DFT results

crystal	symmetry	system	theory	remark	result	expt.
VAl3O6	R3	-	PBEsol	-	calculated band gap 0.0 eV	-
PbSiSb2	R3m	-	vdW-DF-C09	-	electronic density of states near the Fermi level (within about 0.2 eV) 0.307 states/eV per atom; mean Fermi velocity ⟨v_F⟩ 5.212 10⁵ m/s	-
BP	-	2D sheet	PBEsol	-	mean NN distance 1.849 Å; separation of the outermost nuclei along the surface normal 0.000 Å; unit cell dimension a 3.203 Å; mean P-site bond distance (CN = 3) 1.849 Å	-
PtCu2Al3	Fmm2	-	PET-OMat-S (machine-learned potential)	-	average volume per atom 14 Å³ per atom	-
Ge3Si	Cm	[001]–[010] shear strain: +4.5%	PBE	-	total energy per atom referenced to zero strain 8.765 meV per atom; shear stress τ 2.695 GPa	-
Fe3Ni5	Pmm2	+0.5% biaxial strain in the (001) plane	PET-OMat-S (machine-learned potential)	-	average volume per atom 11 Å³ per atom	-
rhombohedral FeBiO3	R3c	[0001] axis strained uniaxially by -2%	PBEsol	-	magnetic moment per atom 0.0 Bohr magnetons per atom	FeBiO3 (perovskite): saturation moment per atom 0.01 μB (in a saturating field, 5 K, weak ferromagnetism of canted antiferromagnet, epitaxial film, SQUID magnetometry)
Sn3SiGe5C9	P31m	under biaxial strain of -2% in the (0001) plane	SevenNet-0 (machine-learned potential)	-	total energy per atom referenced to zero strain 12.16 meV per atom; average in-plane stress (tensile positive) -7.365 GPa	-
PtNiCu2Al4 intermetallic	Pmmm	under biaxial strain of -1% in the (001) plane	PET-OMat-S (machine-learned potential)	-	average volume per atom 13 Å³ per atom	-
ZnSnO3 (zinc tin oxide)	R32	-	PBE	-	direction-averaged hole mass m_h (harmonic mean) 1.753 m0	-
Ni6HfGe3Si3	P-6m2	under biaxial strain of -1.5% in the (0001) plane	PBE	-	electronic density of states near the Fermi level (within about 0.4 eV) 0.571 states/eV per atom	-
SrTi2HfO6 (strontium titanium hafnium oxide)	P4/mmm	-	PBE	-	electronic density of states near the Fermi level (within about 0.2 eV) 0.450 states/eV per atom	-
GeSi3O8	Cmmm	under biaxial strain of +1.5% in the (001) plane	PBE+D3	-	calculated band gap 3.8 eV	-
SnGe2Si7	R3m	-	PBE	-	unit cell dimension a 3.985 Å; c lattice constant 48.88 Å; crystal density 3.413 g/cm^3; mean NN distance 2.397 Å; distance from germanium to the closest atom in its first coordination shell 2.430 Å; distance from germanium to the furthest atom in its first coordination sphere 2.669 Å	-
ferroelectric LiNbO3	R3c	started as Cc	RPBE	-	calculated band gap 3.5 eV	optical gap 3.68 eV (direct, stoichiometric composition)
2H-SiC	-	-	PBE+D3	doubtful: it includes the strain energy of another functional's geometry	relative energy vs. the P3m1 polymorph 3.01 meV per atom	-
FeSbO4	F222	+2.4% biaxial strain in the (100) plane	HSE06	-	largest atomic spin magnetic moment 4.013 μB	-
AgI	Fm-3m	-	PBEsol	-	ν_VRH 0.365; longitudinal sound velocity v_l (polycrystalline) 3.005 km/s; v_t (polycrystal) 1.387 km/s; Debye temperature Θ_D from the average sound velocity 155.5 K	AgI (B3, F-43m): longitudinal speed of sound 2.28 km/s (polycrystal), transverse speed of sound 0.86 km/s (polycrystal); AgI (phase not stated): Debye temperature 134 K; AgI (wurtzite, P63mc): Poisson's ratio 0.413 (298 K, Hill average of measured single-crystal constants, ultrasonic pulse)
Mg3CTe	Pm-3m	-2.4% biaxial strain in the (001) plane	HSE06@PBE	-	calculated band gap 1.2 eV	-
Rb3MnF6 (rubidium manganese fluoride)	I4/mmm	-	PBEsol	-	largest atomic spin magnetic moment 3.585 μB	-
RbLiO (rubidium lithium oxide)	P6_3/mmc	-	MACE-MPA-0 (machine-learned potential)	-	heat of formation -1.3 eV/atom	-
orthorhombic TiNiSi	Pnma	+1.5% biaxial strain in the (001) plane	CHGNet 0.3.0 (machine-learned potential)	-	total energy per atom referenced to zero strain 1.207 meV per atom; average in-plane stress (tensile positive) 1.280 GPa	-
Ti5HfCN5	P3m1	-	PET-OMAD-S (machine-learned potential)	-	stiffness matrix element C44 195.3 GPa	-
Cu3In2AlO6 (copper indium aluminum oxide)	P-3m1	under biaxial strain of -0.5% in the (10-10) plane	PBEsol	-	total energy per atom referenced to zero strain 0.667 meV per atom; average in-plane stress (tensile positive) -1.535 GPa	-
Ca3CSe	Pm-3m	-	PBEsol	-	heat of formation -0.6 eV/atom	-
cubic perovskite TiPbO3	-	-	GW (G₀W₀@PBE)	-	calculated direct band gap 3.050 eV	-
WMoSe4 (tungsten molybdenum selenide)	P-6m2	under biaxial strain of -2.4% in the (0001) plane	GFN1-xTB (tight binding)	doubtful: it relaxed to a cell whose proportions differ from the given one's by over 8%	average volume per atom 19 Å³ per atom	-
CaSrPb2O6 (calcium strontium lead oxide)	P4/mmm	-	PBEsol	-	average volume per atom 15 Å³ per atom	-
ScAlO3 (scandium aluminum oxide)	P4/mbm	-	MACE-MPA-0 (machine-learned potential)	-	heat of formation -3.2 eV/atom	-
TiMoAl6 intermetallic	Cmmm	-	SCAN	-	average volume per atom 15 Å³ per atom	-
GaAl2Sb3	Cc	-	PET-MAD-S 1.6 (machine-learned potential)	-	heat of formation -0.2 eV/atom	-
spinel Ni3O4	-	-	PBE	-	heat of formation -0.8 eV/atom	-